Formula & Case & Functional & Remark & Total energy minus the energies of bulk rutile (P42/mnm) and isolated H$_{2}$O at 0 K [meV per cation] \\
\hline
isolated slab of 6 cation layers cleaved from bulk rutile TiO$_{2}$ (P42/mnm) along the (101) plane & double-sided adsorption, 1 H$_{2}$O per side per (2×1) cell of 50 Å² & r²SCAN+rVV10 & not checked against measurements; these methods wrongly put other TiO2 phases below rutile & 248.8 \\
isolated slab of 6 cation layers cleaved from bulk rutile GeO$_{2}$ (P42/mnm) along the (101) plane & double-sided adsorption, 2 H$_{2}$O per side per (2×1) cell of 46 Å² & LDA on r²SCAN+rVV10 geometries & not checked against measurements & 88.9 \\